Computed values

Crystal, System, Functional, Remark, "q(E_F = E_VBM), a-Si3N4 [e]", Stable charge state at the CBM of amorphous Si3N4 [e]
N_O close to the SiO2–Si3N4 interface, "at a depth of 0.3 Å in amorphous Si3N4 from interface 2, 2-fold coordinated by Si", r²SCAN, one site in one model; shallow levels aren't counted, 0.00, -1